With transition-state theory on r2SCAN+rVV10 (no better than guessing on published processes), we obtain for the initial uptake of tetrakis(dimethylamido)hafnium after the inhibitor (dimethylamino)trimethylsilane (100 Pa; a full layer wherever it stays) on bare W(110) versus amorphous InGaZnO4 with 6.9 OH per nm² (precursor at 10 Pa) (remark: this method missed its lab check on sticking probabilities; first steps on ideal surfaces, not a film's selectivity; one patch of a glass that a learned potential made; the slab has a lower form; this approach missed its lab check on selectivity; uptake on InGaZnO4 is rough; uptake on W(110) may be too high) a decadic logarithm of the uptake rate ratio r(W(110))/r(InGaZnO4) at 150 °C of 20.4, a decadic logarithm of the uptake rate ratio r(W(110))/r(InGaZnO4) at 250 °C of 16.3 and a decadic logarithm of the uptake rate ratio r(W(110))/r(InGaZnO4) at 350 °C of 13.5.